Simulation summary

HSE06 predicts that Se-site C in monoclinic arsenic triselenide in No. 14 (on the 4e site with 2 As neighbours at a mean 2.41 Å) has a d_NN(C–Se) at q = 0 of 1.95 angstrom, a C displacement from the ideal lattice site, charge state 0 of 2.00 angstrom, a d_NN(C–As) at q = -2 of 1.88 angstrom and a C displacement from the ideal lattice site, charge state -2 of 1.20 angstrom.